DFT results

crystal  space group  case  method  ionization energy [eV]
LiBa2BrO6  Fm-3m  (111) surface  r²SCAN  4.57